| crystal | space group | system | theory | remark | E_surf [J/m2] | experiment |
|---|---|---|---|---|---|---|
| B1 lithium chloride | - | (001) surface plane, t_film = 10.1 Å | PBE+D3(BJ) | - | 0.40 | - |
| B20 CoSi | P213 | (001) surface, 11.1 Å film | DFT (PBE) | - | 1.92 | - |
| HfTiSi2 | P21/m | (010) surface, 5.5 Å film | DFT (PBEsol) | - | 2.10 | - |
| rock-salt tantalum carbide | Fm-3m, cubic | (001) surface plane, t_film = 9.0 Å | WC | doubtful: it includes the strain energy of another functional's geometry | 1.83 | TaC (phase not stated): mean surface energy = 1.29 J/m² (1373 K) |
| In5GaAs6 | Cm | (010) surface, 13.0 Å film | DFT (r2SCAN) | doubtful: it includes the strain energy of another functional's geometry | 0.58 | - |
| epsilon-tantalum nitride | P-62m, hexagonal | (10-10) surface plane, t_film = 6.0 Å | PW91 | doubtful: it includes the strain energy of another functional's geometry | 3.34 | - |
| W2CoPtP2 | Pmn21 | (100) surface, 5.9 Å film | DFT (PBEsol) | doubtful: it includes the strain energy of another functional's geometry | 2.12 | - |
| NaBiS2 (sodium bismuth sulfide) | R-3m, rhombohedral | (11-20) surface plane, t_film = 8.1 Å | revTPSS | doubtful: it includes the strain energy of another functional's geometry | 0.40 | - |
| Ir2P | Fm-3m | (111) surface, 6.5 Å film | DFT-LDA | doubtful: it includes the strain energy of another functional's geometry | 2.64 | - |
| L12 AuCu3 | - | (111) surface plane, t_film = 10.7 Å | DFT (PBEsol) | - | 1.43 | - |
| VSiC2 | R3m | (11-20) surface, 9.3 Å film | DFT (PBE) | doubtful: it includes the strain energy of another functional's geometry | 2.09 | - |
| In3Ga2P5 | I-4m2 | (100) surface, 6.1 Å film | DFT (r2SCAN) | doubtful: it includes the strain energy of another functional's geometry | 0.82 | - |
| SnGeTe2 | P4/mmm | (110) surface, 9.1 Å film | MACE-MPA-0 (machine-learned potential) | - | 0.21 | - |
| β-zirconium monosilicide | Cmcm, orthorhombic | (110) surface plane, t_film = 3.5 Å | DFT (PBEsol) | - | 2.56 | - |
| In4NP3 | R3m, rhombohedral | (11-20) surface plane, t_film = 10.2 Å | DFT (PBEsol) | doubtful: it includes the strain energy of another functional's geometry | 0.56 | - |
| monoclinic GaAlO3 | C2/m | (100) surface, 17.3 Å film | DFT-LDA | - | 0.93 | - |
| TiNbGe2Si2 | C2 | (100) surface, 8.5 Å film | DFT (r2SCAN) | doubtful: it includes the strain energy of another functional's geometry | 1.75 | - |
| PtSeTe | P3m1 | (11-20) surface, 5.9 Å film | PW91 | doubtful: it includes the strain energy of another functional's geometry | 0.73 | - |
| zinc-blende gallium bismuthide | - | (110) surface plane, t_film = 6.7 Å | DFT (PBEsol) | - | 0.43 | - |
| RhCo | R-3m | (10-11) surface, 4.5 Å film | PET-OMat-S (machine-learned potential) | - | 2.15 | - |
| AlBP2 | C2/m | (100) surface, 5.9 Å film | DFT (PBEsol) | - | 0.72 | - |
| TaVO5 | P21/m, monoclinic | (010) surface plane, t_film = 3.7 Å | vdW-DF-cx | doubtful: it includes the strain energy of another functional's geometry | 0.69 | - |
| ordered GeTe0.5Se0.5 | R3m, rhombohedral | (11-20) surface plane, t_film = 10.1 Å | PET-OMat-S (machine-learned potential) | - | 0.31 | - |
| IrPtGeSi | P21/m | (010) surface, 7.3 Å film | PET-OMat-S (machine-learned potential) | - | 1.49 | - |